PBEsol predicts that Al₄PAs₃ (Pmm2) ((001) plane strained biaxially by +3%, remaining dimensions unchanged) (remark: without LO-TO splitting) has an ω_max(Γ) of 382 cm⁻¹.
SevenNet-0 (machine-learned potential) predicts that KCuVN₂ (P-4m2) (remark: without LO-TO splitting) has an ω_max(Γ) of 389 cm⁻¹.